Simulation summary

formula, system, functional, remark, result
"Si(100)-(2×1), with one Cl on each dimer atom", "one impact of a neutral 35 eV Ar atom, incident along the normal, aimed at a point 0.1 Å from the highest Si atom, on a line that passes 0.75 Å from Cl 1.9 Å above the top and 0.10 Å from Si at the top, slab at 0 K", r²SCAN molecular dynamics, "not checked against measurements; one trajectory, not a mean", "final kinetic energy of the scattered Ar atom 1.31 eV; fraction of incident energy retained by the reflected Ar 3.8 %; θ_f (scattered Ar, from normal) 24 °; θ_scat of reflected Ar (measured from the incident direction) 156 °"
graphite(0001) surface, "one impact of a neutral 14 eV Ar atom, incidence angle 60° from the surface normal, impact parameters 1.38 and 1.31 Å to two top-layer C atoms, slab at 0 K", PBEsol molecular dynamics, "not checked against measurements; one trajectory, not a mean", final kinetic energy of the scattered Ar atom 9.61 eV; fraction of incident energy retained by the reflected Ar 68.6 %
single MoS2 sheet, "one impact of a neutral 25 eV Ar atom, incident along the normal, aimed at a point 0.1 Å from the middle of the widest gap between the top atoms, on a line that passes 1.73 Å from S at the top and 1.87 Å from S at the top, slab at 0 K", r²SCAN molecular dynamics, "not checked against measurements; one trajectory, not a mean", "final kinetic energy of the scattered Ar atom 5.10 eV; fraction of incident energy retained by the reflected Ar 20.4 %; θ_f (scattered Ar, from normal) 22 °; θ_scat of reflected Ar (measured from the incident direction) 158 °"